pristine RuAl (110) facet, surface Ru atom (bonded to 6 Al and 4 Ru, and to Cl and Nb of the adsorbate; 0.2 Å above the adsorbate-free surface's top heavy atom) beside reacted NbCl5 (split into Cl3Nb (on Al and Ru) and 2 × Cl (on Al and Ru)), surface coverage 1.00 nm⁻² by RPBE ΔSCF on r2SCAN+rVV10 geometries (remark: its lab check passed, but had no case like this; other products may be lower) → Ru 3d5/2 binding energy shift relative to the substrate peak 0.33 eV